With r²SCAN, we obtain for Ti4FeCo5 in P4/mmm a 11 component of the elastic stiffness tensor in Voigt notation of 283 GPa, a 12 component of the elastic stiffness tensor in Voigt notation of 108 GPa, a 13 component of the elastic stiffness tensor in Voigt notation of 109 GPa, a 33 component of the elastic stiffness tensor in Voigt notation of 288 GPa, a 44 component of the elastic stiffness tensor in Voigt notation of 101 GPa and a 66 component of the elastic stiffness tensor in Voigt notation of 105 GPa.